Formula	Space group	Case	Method	Result
SrSn2As2	R-3m	interchange of one Sn atom and one Sr atom, charge: 0	r2SCAN+rVV10	energy to exchange two nearby atoms 1.17 eV
Ba2Sn0.611Zr0.389O4	I4/mmm	randomly mixed alloy	DFT (r2SCAN)	volume 16.6 Å³ per atom